Simulation summary

crystal, system, method, remark, result
SiGe (F-43m) with Cd on 1.56% of the Si sites (3.7×10²⁰ cm⁻³), "ordered alloy, periodic array of neutral dopants, at the undoped r2SCAN lattice, no spin-orbit coupling", LAK on r²SCAN geometries, not checked against measurements; its carriers are neither clearly free nor bound, magnetic moment per dopant atom 1.8 μB; site-projected magnetic moment of Cd 0.16 μB; magnetization on the sites adjacent to Cd 0.44 μB
R3m γ-InSe with 2% N_Se (N concentration 3.4×10²⁰ cm⁻³), "bulk layered crystal, periodic array of neutral dopants, site beside 3 In (in its layer's lower half, along z), at the undoped r2SCAN+rVV10 lattice, site symmetry 3m, no spin-orbit coupling", TASK on r²SCAN+rVV10 geometries, "not checked against measurements; another form is close in energy, and other methods may prefer it; its carriers are neither clearly free nor bound", magnetic moment per dopant atom 0.96 μB; site-projected magnetic moment of N 0.41 μB; magnetization on the sites adjacent to N -0.01 μB
"InAlP2(P-4m2):O_P 1.56%, 3.4×10²⁰ cm⁻³", "ordered alloy, periodic array of neutral dopants, at the undoped r2SCAN lattice, no spin-orbit coupling", DFT (r2SCAN), not checked against measurements, magnetic moment per dopant atom 1 μB; site-projected magnetic moment of O 0.08 μB; magnetization on the sites adjacent to O 0.25 μB
"HfS2:As (space group P-3m1) with As substituting 2.08% of S, [As_S] = 6.2×10²⁰ cm⁻³", "bulk layered crystal, periodic array of neutral dopants, at the undoped r2SCAN+rVV10 lattice, no spin-orbit coupling", HSE06 on r²SCAN+rVV10 geometries, not checked against measurements, magnetic moment per dopant atom 1 μB; site-projected magnetic moment of As 0.30 μB; magnetization on the sites adjacent to As 0.06 μB
AlN (space group P63mc) doped with 1.3×10²¹ cm⁻³ S (2.78% of the N sublattice), "periodic array of neutral dopants, at the undoped r2SCAN lattice, site symmetry m, no spin-orbit coupling", TASK on r²SCAN geometries, not checked against measurements, magnetic moment per dopant atom 1 μB; site-projected magnetic moment of S 0.00 μB; magnetization on the sites adjacent to S 0.13 μB
cubic ZnS (F-43m) doped with In on 6.25% of the Zn sites (1.6×10²¹ cm⁻³), "periodic array of neutral dopants, at the undoped r2SCAN lattice, no spin-orbit coupling", LAK on r²SCAN geometries, not checked against measurements, magnetic moment per dopant atom 1 μB; site-projected magnetic moment of In 0.30 μB; magnetization on the sites adjacent to In 0.40 μB
4H-SiC (P63mc) with V on 6.25% of the Si sites (3.0×10²¹ cm⁻³), "periodic array of neutral dopants, site beside 4 C (quasi-cubic), at the undoped r2SCAN lattice, no spin-orbit coupling", DFT (r2SCAN), not checked against measurements, magnetic moment per dopant atom 1 μB; site-projected magnetic moment of V 0.97 μB; magnetization on the sites adjacent to V -0.11 μB
α-phase Ga2O3 (space group R-3c) with 6.25% of the Ga atoms replaced by Ce (2.6×10²¹ cm⁻³), "periodic array of neutral dopants, at the undoped r2SCAN lattice, no spin-orbit coupling", HSE06 on r²SCAN geometries, not checked against measurements, magnetic moment per dopant atom 1 μB; site-projected magnetic moment of Ce 0.93 μB; magnetization on the sites adjacent to Ce -0.02 μB
Zn2SnO4 (P4122) with 6.25% of the Zn sites occupied by Ti (1.5×10²¹ cm⁻³), "periodic array of neutral dopants, site beside 6 O, at the undoped r2SCAN lattice, site symmetry 2, no spin-orbit coupling", TASK on r²SCAN geometries, not checked against measurements, magnetic moment per dopant atom 1.14 μB; site-projected magnetic moment of Ti 0.99 μB; magnetization on the sites adjacent to Ti -0.10 μB